Simulation summary

Q: What does r2SCAN meta-GGA give for Pd$_2$CuCd intermetallic (space group P4/mmm, no. 123)?
A: The crystallographic density D$_x$ is 10.75 g cm⁻³, the formation energy ΔE$_{cp}$ relative to the most competing phases is -6 meV atom⁻¹, the energy of cohesion is 3.60 eV per atom and the total DOS at the Fermi energy is 0.23 per eV per atom.

Q: What does r2SCAN+U give for Li$_{16}$Mn$_6$O$_{23}$Se (space group Cm, no. 8)?
A: The formation enthalpy is -2.06 eV per atom.

Q: What does DFT (PBE) give for TlVI$_3$ (thallium vanadium iodide) (space group P6$_3$/mmc, no. 194)?
A: The maximum local magnetic moment is 2.48 μB, the magnetization is 0.00 T and the min(E$_{non}$-FM) − E$_{FM}$ is -106 meV per magnetic atom.

Task: estimate the DFT (PBE) result for Ti2NSe (space group P63/mmc).
Answer: G 106 GPa and tensile modulus 261 GPa

Q: What does r2SCAN+rVV10 give for CsRbTc2Cl6 (space group Fm-3m)?
A: The formation enthalpy is -1.33 eV per atom.

Q: What does DFT (PBE) give for FeVO$_4$ (iron vanadium oxide) (space group F-43m, no. 216)?
A: The magnetic moment is 0.00 μB/atom.

Q: What does r2SCAN meta-GGA give for CrThS3 (space group Pnma)?
A: The transport spin polarization for the optimal current direction is 0.0 %, the maximum altermagnetic splitting ΔE$_{max}$ is 0.00 eV, the avg. altermagnetic splitting ΔE$_{avg}$ is 0.000 eV and the altermagnetic (AM) stabilisation energy ΔE = min(E$_{non}$-AM) − min(E$_{AM}$) is -3.0 meV per magnetic atom.

Task: estimate the r2SCAN+rVV10 result for K$_2$PtBi$_2$ intermetallic (space group Cmcm, no. 63).
Answer: G 10 GPa and tensile modulus 25.5 GPa

Task: estimate the HSE06 hybrid DFT result for LiAgIn$_2$Se$_4$ (lithium silver indium selenide) (space group I-4, no. 82).
Answer: computed minimum vertical gap between the valence and conduction bands 1.81 eV

Task: estimate the HSE06 hybrid DFT result for Cr$_5$VS$_8$ (chromium vanadium sulfide) (space group F-43m, no. 216).
Answer: Heyd–Scuseria–Ernzerhof (HSE06) energy gap E$_g$ 0.64 eV

Task: estimate the r2SCAN meta-GGA result for Zr$_2$WNi$_9$ intermetallic (space group P-4m2, no. 115).
Answer: magnetic moment 0.25 μB/atom

Q: What does HSE06 hybrid DFT give for RbLuO$_2$ (rubidium lutetium oxide) (space group R-3m, no. 166)?
A: The computed minimum vertical gap between the valence and conduction bands is 5.14 eV.

Q: What does r2SCAN+U give for K2Ni3F9 (space group Cmmm)?
A: The crystallographic density D$_x$ is 3.89 g cm⁻³, the formation energy ΔE$_{cp}$ relative to the most competing phases is 48 meV atom⁻¹ and the total DOS at the Fermi energy is 0.14 per eV per atom.

Q: What does r2SCAN meta-GGA give for Pd$_2$Pb$_{15}$ intermetallic (space group I4/m, no. 87)?
A: The crystallographic density D$_x$ is 11.02 g cm⁻³, the formation energy ΔE$_{cp}$ relative to the most competing phases is 43 meV atom⁻¹, the energy of cohesion is 3.02 eV per atom and the total DOS at the Fermi energy is 0.46 per eV per atom.

Q: What does DFT (PBE) give for Na$_4$SSe$_3$Si (space group P2$_1$, no. 4)?
A: The G is 7.9 GPa and the tensile modulus is 20 GPa.

Task: estimate the vdW-DF3-opt2 result for BiClHgS$_2$ (space group C2/m, no. 12).
Answer: magnetic moment 0.00 μB/atom